DFT results

harmonic transition-state theory on RPBE//rev-vdW-DF2 predicts that the reaction Ir(C2H4)2(Cp)* → Ir(cyclo[CCHCHCHCH])(C2H4)2* + H* on Ir(111) precovered with 5.6 CO per nm² (surface cell area 1.61 nm²) (remark: may be too fast, as any rise to the separated fragments isn't counted; the reactant is unbound in this method, so this means little) has a log10 of the rate constant of the forward reaction in s⁻¹ at 200 °C of 7.5, a log10 of the rate constant of the forward reaction in s⁻¹ at 300 °C of 8.5 and a log10 of the rate constant of the forward reaction in s⁻¹ at 400 °C of 9.2. harmonic transition-state theory on r2SCAN+rVV10//rev-vdW-DF2 predicts that N2H4* → NH2NH* + H* on Ru(10-15) at a DMPD precoverage of 1.2 nm⁻² (1.69 nm² cell, dmpd: 2,4-dimethylpentadienyl) (remark: the same calculation in rev-vdW-DF2 missed its lab check on clean surfaces' barriers) has a log10 of the rate constant of the forward reaction in s⁻¹ at 200 °C of 8.9, a log10 of the rate constant of the forward reaction in s⁻¹ at 300 °C of 9.6, a log10 of the rate constant of the forward reaction in s⁻¹ at 400 °C of 10.2 and a common logarithm of the rate constant of the back reaction in s⁻¹ per site, at 300 °C and unit coverages of 1.9. harmonic transition-state theory on RPBE//rev-vdW-DF2 predicts that the reaction CH3CH2OH* → CH3CHOH* + H* on Rh(111) precovered with 3.0 CH2CHCH2 per nm² (1.01 nm² cell) (remark: the reactant is unbound in this method, so this means little) has a log10 of the rate constant of the forward reaction in s⁻¹ at 200 °C of 1.5, a log10 of the rate constant of the forward reaction in s⁻¹ at 300 °C of 3.3 and a log10 of the rate constant of the forward reaction in s⁻¹ at 400 °C of 4.5.